Calculated properties

With r2SCAN+D3(BJ), we obtain for HfTi2S6 (P-31m) (biaxially strained by -1.5% in the (0001) plane, cell otherwise fixed) an energy relative to the unstrained structure of 5.463 meV per atom and an average of the two in-plane principal stresses (tension taken as positive) of -2.984 GPa.
With GGA-PBEsol, we obtain for Ta4W2Ru3 (P-3m1) a density of states within about 0.2 eV of the Fermi energy of 0.940 states/eV per atom, a Voigt–Reuss–Hill shear modulus of 100.6 GPa, a Hill-averaged Young's modulus of 268.4 GPa, a single-crystal elastic constant C11 of 411.6 GPa, a single-crystal elastic constant C12 of 200.2 GPa and a single-crystal elastic constant C13 of 200.4 GPa.
Calculations on NaBC (P63/mmc) with DFT-LDA yield a computed bandgap of 0.75 eV.
Calculations on CaS2 (Immm) with PBE0-1/3 yield a computed bandgap of 2.58 eV.
Calculations on ordered Ga0.5Al0.5BAs2 (Cm) with GGA-PBEsol yield a mh* (harmonic average over directions) of 0.187 m_0, a Voigt–Reuss–Hill shear modulus of 65.79 GPa, a Hill-averaged Young's modulus of 160.7 GPa, a Poisson's ratio (Voigt–Reuss–Hill average) of 0.221 and a Vickers hardness predicted by an empirical model of 9.934 GPa.
With HSE, we obtain for Sr2Bi2O7 (Imma) a computed bandgap of 1.66 eV.
Calculations on Na2LiN9 (C2/m) with GGA-PBEsol (remark: without LO-TO splitting) yield a highest phonon wavenumber at q = 0 (without LO–TO splitting) of 2254 1/cm.
With r2SCAN+SOC, we obtain for ordered Y3Zn1.5Hg0.5In (I4mm) a cell volume per atom of 24.4 Å³/atom.
Calculations on ordered KNaS0.5Se0.5 (P4mm) with GGA-PBEsol yield an incompressibility of 24 GPa.
With mBJ+SOC, we obtain for ordered AlP0.5Sb0.5 (P3m1) ((0001) in-plane biaxial strain of +1%) a computed bandgap of 0.66 eV.
Calculations on CaB2GeO6 (R-3) with r²SCAN yield a ΔEf of -2.60 eV per atom.
With DFT-LDA, we obtain for SrBi2ZrO6 (R-3) a computed lowest direct band-gap energy E_dir of 2.623 eV.